Simulation summary

RhZrAs (F-43m)
functional: r2SCAN
magnetization M: 0.00 μB/atom

LiGeTe2 (P-1)
functional: r²SCAN+rVV10
magnetization M: 0.00 μB/atom

Fe2Ba2OS2F2 (I4/mmm)
functional: r²SCANh
magnetization M: 0.00 μB/atom

Ba2SiTe2S2 (P21/m)
functional: r²SCAN+rVV10
magnetization M: 0.00 μB/atom

VRb2O3 (Cmce)
functional: r²SCAN+rVV10
magnetization M: 0.00 μB/atom

BiNdOS2 (P4/nmm)
functional: r²SCAN+rVV10
remark: 4f moments left out
magnetization M: 0.00 μB/atom

CdGa4Sb4Se (R3m)
functional: r2SCAN
magnetization M: 0.00 μB/atom

ordered Hg0.0625Zn0.9375GeO3 (R3)
functional: r²SCANh
magnetization M: 0.00 μB/atom